Simulation summary

Within r2SCAN, Zr$_{3}$SiO$_{8}$ [P$\bar{4}$3m] (+3.6% uniaxial strain along [110], other dimensions held) is found to have a ⟨d$_{NN}$⟩ of 1.914 Å, a min. Zr–1NN distance of 2.072 Å and a longest center-to-vertex distance in the Zr coordination polyhedron of 2.114 Å.
CuAgRbBr$_{4}$ [I$\bar{4}$m2] was studied in PBEsol, where its near-Fermi-level density of states (DOS, window half-width ≈ 0.2 eV) equals 0.186 states/eV per atom.
AlNi$_{4}$Ce [Cmmm] was studied in PBE, where its formation energy equals -0.5 eV per atom.
PbCd$_{2}$GeO$_{6}$ [R3] was studied in PBEsol, where its formation energy equals -1.2 eV per atom.
Pt [Fm$\bar{3}$m] (at 10 GPa) was studied in PBE, where its near-Fermi-level density of states (DOS, window half-width ≈ 0.2 eV) equals 1.790 states/eV per atom and its avg. Fermi velocity v$_{F}$ equals 4.248 10⁵ m/s.
In$_{3}$B$_{3}$N$_{4}$P$_{2}$ [P3m1] was studied in r²SCAN+rVV10, where its near-Fermi-level density of states (DOS, window half-width ≈ 0.4 eV) equals 0.262 states/eV per atom.
Within MACE-MPA-0 (machine-learned potential), PtNiSi2 [Pmn21] (+1.5% biaxial strain in the (010) plane) is found to have an E$_{strained}$ − E$_{unstrained}$ of 4.099 meV atom⁻¹ and an average in-plane stress (tensile positive) of 3.135 GPa.
Al$_{3}$GaIn$_{2}$N$_{6}$ [P3m1] (at 5 GPa) was studied in PBEsol+D3(BJ), where its calculated E$_{g}$ (direct) equals 1.155 eV.